| Formula | Symmetry | System | Functional | Static dielectric constant | measured |
|---|---|---|---|---|---|
| Hf2O8SiSn | I-4m2 | - | DFT-PBEsol | 38.2 | - |
| titanite-type CaGe2O5 | C2/c | -3% [010] uniaxial strain | DFT-r2SCAN | 11.1 | unstrained CaGe2O5 (phase not stated): static permittivity = 10.9 (ceramic, at 10 GHz) |